monoclinic Cu4 Hg1 Sn1 [C2/m]
functional: GGA-PBEsol
formation energy: 0.08 eV per atom

hexagonal S1 Sn1 [P6₃mc]
functional: r²SCAN
formation energy: -0.28 eV per atom
expt.: S1 Sn1 (Pnma): formation enthalpy = -100 kJ/mol (298 K)

hexagonal Cd1 Ce1 Ni1 [P6̄2m]
functional: HSE
remark: doubtful: it includes the strain energy of another functional's geometry
formation energy: -0.28 eV per atom

Ni7Sb [Fm-3m]
functional: GGA-PBEsol
formation energy: -0.05 eV per atom

Co2Cu2NiAl5 [P-1]
functional: GGA-PBEsol
formation energy: -0.46 eV per atom

orthorhombic In2 O5 Pb2 [Immm]
functional: HSE
remark: doubtful: it includes the strain energy of another functional's geometry
formation energy: -0.91 eV per atom

tetragonal O4 Sc1 W1 [I4₁/a]
functional: GGA-PBEsol
formation energy: -2.63 eV per atom

trigonal Ag8 Cu1 In3 [P3m1]
functional: SevenNet-0 (machine-learned potential)
formation energy: 0.07 eV per atom